With B2GP-PLYP-D3(BJ)//ωB97X-D3(BJ), we obtain for dissociative electron attachment to gas-phase Ru(allyl) yielding allyl⁻ and Ru (remark: not checked against measurements; an atom's spin-orbit lowering may be too small) a thermochemical threshold at 0 K of 2.41 eV. Calculations on the gas-phase dissociative ionization e⁻ + WCp(CO)(NO) → W(CO)(NO) + Cp⁺ + 2 e⁻ with r2SCAN-D4//ωB97X-D3(BJ) (remark: not checked against measurements; the double hybrid and the other functionals disagree; a ground state's spin is unsure) yield a thermochemical threshold at 0 K of 13.05 eV. Calculations on the gas-phase dissociative ionization e⁻ + HfCp(OH)3 → HfCp(OH)2 + OH⁺ + 2 e⁻ with PBE0-D3(BJ)//ωB97X-D3(BJ) (remark: not checked against measurements) yield a thermochemical threshold at 0 K of 18.14 eV. With B2GP-PLYP-D3(BJ)//ωB97X-D3(BJ), we obtain for the F⁻ + RuF2(NH2)⁺ ion-pair channel of gas-phase RuF3(NH2) under electron impact (remark: not checked against measurements; a ground state's spin is unsure; spin-contaminated) a thermochemical threshold at 0 K of 9.15 eV. Calculations on the F⁻ + SiHI2⁺ ion-pair channel of gas-phase SiHFI2 under electron impact with r2SCAN-D4//ωB97X-D3(BJ) (remark: not checked against measurements) yield a thermochemical threshold at 0 K of 10.33 eV. With B2GP-PLYP-D3(BJ)//ωB97X-D3(BJ), we obtain for the H-loss channel forming SiH⁻ in DEA to gaseous SiH2 (remark: not checked against measurements) a thermochemical threshold at 0 K of 2.00 eV. With r2SCAN-D4//ωB97X-D3(BJ), we obtain for the process RuCl2(CO)3(g) + e⁻ → RuCl(CO)3(g) + Cl⁺(g) + 2e⁻ (remark: not checked against measurements) a thermochemical threshold at 0 K of 16.20 eV. With r2SCAN-D4//ωB97X-D3(BJ), we obtain for the gas-phase ion-pair formation e⁻ + Ru(EtCp)Me(CO)2 → Ru(EtCp)Me(CO)⁻ + CO⁺ + e⁻ (remark: not checked against measurements) a thermochemical threshold at 0 K of 14.80 eV. With CCSD(T)//ωB97X-D3(BJ), we obtain for the gas-phase dissociative ionization e⁻ + Zn(tBu) → Zn + tBu⁺ + 2 e⁻ (remark: not checked against measurements) a thermochemical threshold at 0 K of 7.24 eV. Calculations on the gas-phase dissociative ionization e⁻ + SnMeF3 → SnMeF2 + F⁺ + 2 e⁻ with PBE0-D3(BJ)//ωB97X-D3(BJ) (remark: not checked against measurements) yield a thermochemical threshold at 0 K of 22.14 eV. Calculations on the gas-phase ion-pair formation e⁻ + ZnCl2(py) → ZnCl2⁻ + pyridine⁺ + e⁻ (py: pyridine) with r2SCAN-D4//ωB97X-D3(BJ) (remark: not checked against measurements) yield a thermochemical threshold at 0 K of 8.75 eV. Calculations on the gas-phase dissociative ionization e⁻ + GeMe2Cl2 → GeMe2Cl⁺ + Cl + 2 e⁻ with B2GP-PLYP-D3(BJ)//ωB97X-D3(BJ) (remark: not checked against measurements) yield a thermochemical threshold at 0 K of 11.15 eV. With ωB97M-V//ωB97X-D3(BJ), we obtain for the gas-phase dissociative ionization e⁻ + Ru(allyl)2(CO)2 → Ru(allyl)(CO)2⁺ + allyl + 2 e⁻ (remark: not checked against measurements) a thermochemical threshold at 0 K of 9.62 eV. Calculations on the electron-attachment-induced cleavage of vapor-phase YOBr into neutral YO and the atomic bromine anion with B2GP-PLYP-D3(BJ)//ωB97X-D3(BJ) (remark: not checked against measurements) yield a thermochemical threshold at 0 K of 0.89 eV. With B2GP-PLYP-D3(BJ)//ωB97X-D3(BJ), we obtain for electron-impact cracking of TiF(OH) gas to Ti(OH)⁺ + F + 2e⁻ (remark: not checked against measurements) a thermochemical threshold at 0 K of 13.08 eV. With B2GP-PLYP-D3(BJ)//ωB97X-D3(BJ), we obtain for the gas-phase dissociative electron attachment e⁻ + ZrCl3(NHMe) → ZrCl3 + NHMe⁻ (remark: not checked against measurements) a thermochemical threshold at 0 K of 3.77 eV. With CCSD(T)//ωB97X-D3(BJ), we obtain for the electron-attachment-induced cleavage of vapor-phase ZrCl2I into neutral ZrClI and the atomic chlorine anion (remark: not checked against measurements) a thermochemical threshold at 0 K of 1.73 eV. With B2GP-PLYP-D3(BJ)//ωB97X-D3(BJ), we obtain for the electron-attachment-induced cleavage of vapor-phase HfCl3(NC4H8) into neutral HfCl2(NC4H8) and the atomic chlorine anion (ligand: pyrrolidino) (remark: not checked against measurements) a thermochemical threshold at 0 K of 1.85 eV. With B2GP-PLYP-D3(BJ)//ωB97X-D3(BJ), we obtain for the gas-phase dissociative ionization e⁻ + PEt3 → PEt2⁺ + C2H5 + 2 e⁻ (remark: not checked against measurements) a thermochemical threshold at 0 K of 10.36 eV. With B2GP-PLYP-D3(BJ)//ωB97X-D3(BJ), we obtain for the gas-phase ion-pair formation e⁻ + AlMe(OSiH3) → AlMe⁺ + SiH3O⁻ + e⁻ (remark: not checked against measurements) a thermochemical threshold at 0 K of 8.84 eV. With B2GP-PLYP-D3(BJ)//ωB97X-D3(BJ), we obtain for the gas-phase dissociative ionization e⁻ + TiF4(SMe2) → TiF4⁺ + Me2S + 2 e⁻ (remark: not checked against measurements) a thermochemical threshold at 0 K of 15.00 eV. Calculations on the electron-induced cleavage of a free GaF3(CO) molecule into neutral GaF3, the CO⁺ fragment ion and 2 outgoing electrons with CCSD(T)//ωB97X-D3(BJ) (remark: not checked against measurements) yield a thermochemical threshold at 0 K of 14.50 eV. With PBE0-D3(BJ)//ωB97X-D3(BJ), we obtain for the gas-phase dissociative electron attachment e⁻ + SnH2Me → SnHMe + H⁻ (remark: not checked against measurements) a thermochemical threshold at 0 K of 1.41 eV. Calculations on the gas-phase ion-pair formation e⁻ + YH(vinyl)2 → YH(vinyl)⁺ + C2H3⁻ + e⁻ with CCSD(T)//ωB97X-D3(BJ) (remark: not checked against measurements) yield a thermochemical threshold at 0 K of 8.64 eV. Calculations on the gas-phase dissociative electron attachment e⁻ + Ti(vinyl)Cl3 → TiCl3⁻ + C2H3 with CCSD(T)//ωB97X-D3(BJ) (remark: not checked against measurements; some of this molecule's thresholds have a large triples correction) yield a thermochemical threshold at 0 K of 0.76 eV. Calculations on the gas-phase dissociative electron attachment e⁻ + SiH2MeCl → SiHMeCl + H⁻ with B2GP-PLYP-D3(BJ)//ωB97X-D3(BJ) (remark: not checked against measurements) yield a thermochemical threshold at 0 K of 3.34 eV. Calculations on the gas-phase dissociative ionization e⁻ + MeCN → CH2CN⁺ + H + 2 e⁻ (parent molecule: acetonitrile) with ωB97M-V//ωB97X-D3(BJ) yield a thermochemical threshold at 0 K of 14.28 eV. With ωB97M-V//ωB97X-D3(BJ), we obtain for the gas-phase dissociative ionization e⁻ + Ga(CH2Ph)Cl2 → GaCl2 + CH2Ph⁺ + 2 e⁻ (remark: not checked against measurements) a thermochemical threshold at 0 K of 9.83 eV. Calculations on the gas-phase dissociative ionization e⁻ + SiMe(CF3) → Si(CF3)⁺ (rearranged) + CH3 + 2 e⁻ with ωB97M-V//ωB97X-D3(BJ) (remark: not checked against measurements) yield a thermochemical threshold at 0 K of 9.73 eV. Calculations on electron-impact cracking of InCl(NH2) gas to In(NH2)⁺ + Cl + 2e⁻ with CCSD(T)//ωB97X-D3(BJ) (remark: not checked against measurements) yield a thermochemical threshold at 0 K of 10.11 eV. Calculations on the H⁻ + AlH(OSiH3)⁺ ion-pair channel of gas-phase AlH2(OSiH3) under electron impact with ωB97M-V//ωB97X-D3(BJ) (remark: not checked against measurements) yield a thermochemical threshold at 0 K of 9.75 eV. Calculations on the gas-phase dissociative electron attachment e⁻ + V(O)Me2 → V(O)Me⁻ + CH3 with B2GP-PLYP-D3(BJ)//ωB97X-D3(BJ) (remark: not checked against measurements) yield a thermochemical threshold at 0 K of 1.50 eV.